Computed values

| formula | space group | system | method | remark | result |
|---|---|---|---|---|---|
| Ba<sub>4</sub>Mg<sub>4</sub>AsP<sub>3</sub>O<sub>2</sub> | Amm2 | - | DFT (PBEsol) | doubtful: the gap is so narrow that the bands may be inverted | conduction-band effective mass 0.15 m_e |
| (0 0 1)-oriented Hf<sub>2</sub>VC<sub>3</sub> surface | I4/mmm | 13.3 Å thick | optB88-vdW | doubtful: it includes the strain energy of another functional's geometry | γ<sub>surf</sub> 1.80 J/m² |
| Mg<sub>3</sub>Zr<sub>4</sub> | I4/mmm | - | HSE06 hybrid DFT | doubtful: it includes the strain energy of another functional's geometry | E<sub>f</sub> -0.02 eV atom⁻¹ |
| Ti5MoSi4 | P4/m | - | mBEEF | - | E<sub>f</sub> -0.72 eV atom⁻¹ |
| Ca<sub>2</sub>AgGa<sub>3</sub>Ge<sub>4</sub> | P-4m2 | Cu<sub>Ag</sub>, doped with 16.7% copper | r2SCAN meta-GGA | doubtful: the cells may differ in a second way, such as a distortion that only some of them made, so their differences needn't come from the stated change | N(E) within ~0.4 eV of E<sub>F</sub> 0.239 states/eV per atom |
| scheelite-type BaWO4 | I41/a | Ni substituting for W, 1 in 8 | PBEsol+DMFT | - | maximum PM-phase persistent d-shell moment 0.000 μ_B; largest instantaneous d-shell moment m<sub>inst</sub> 1.291 μ_B |
| tetragonal BiOBr | P4/nmm | sheet, 3 layers | HSE06+D3 | - | average nearest-neighbor distance 2.600 Å; out-of-plane distance between the outermost atoms 22.82 Å; average interlayer spacing 8.565 Å |
| Ga8NP7 | R3 | neutral Ga-on-P antisite (site 3 of 3), 32-atom cell | DFT (PBEsol) | - | calculated occupied-unoccupied gap 0.000 eV |
| ZrTi2MoN2 | P2/m | - | r2SCAN meta-GGA | - | N(E) within ~0.4 eV of E<sub>F</sub> 0.467 states/eV per atom |
| InGaAlSb3 | Cm | - | r2SCAN meta-GGA | - | lattice constant a 14.73 Å; unit cell dimension b 4.441 Å; lattice parameter c 6.290 Å |
| Mg<sub>5</sub>Zr<sub>4</sub> | - | (101) slab, t<sub>film</sub> ≈ 8 Å, surface ∥ parent {103}_tet, Cd replacing the outermost Mg | r2SCAN meta-GGA | - | N(E) within ~0.2 eV of E<sub>F</sub> 0.754 states/eV per atom |
| Fe5CoPt4 | Pmmm | - | HSE06 hybrid DFT | doubtful: it includes the strain energy of another functional's geometry | E<sub>f</sub> -0.42 eV atom⁻¹ |
| Ga<sub>2</sub>NP | R3m | Al<sub>Ga</sub> (next to 4 N), 1-in-16 replacement | r2SCAN meta-GGA | - | substitution energy -1.62 eV |
| Ti5Te4 | I4/m | S substituting for Te, 1 in 12 | r²SCAN+rVV10 | doubtful: it includes the strain energy of another functional's geometry | substitution energy -1.25 eV |
| CsNaPb<sub>2</sub>Br<sub>6</sub> | R3 | Li<sub>i</sub><sup>0</sup>, supercell of 30 atoms | optB86b-vdW | - | total spin magnetic moment of the cell 0.994 μ_B; maximum local spin moment 0.488 μ_B |
| BaEuTi<sub>2</sub>O<sub>5</sub> | I4mm | - | MACE-MPA-0 (machine-learned potential) | - | E<sub>f</sub> -2.99 eV atom⁻¹ |